First-principles data

Compound	System	Theory	Remark	Intensity-weighted mean harmonic frequency [1/cm]
α-cristobalite SiO2(101) with 4.9 single silanols per nm²	band of the O-H stretch of weakly hydrogen-bonded OH bonded to Si (the lower in wavenumber of 2 such; 2 modes per cell) at the reacting site before the step O-H* + Mo(NMe2)4 → O-Mo(NMe2)3* + HNMe2, 1.6 nm² cell	rev-vdW-DF2	such values missed their lab check in r2SCAN+rVV10	3539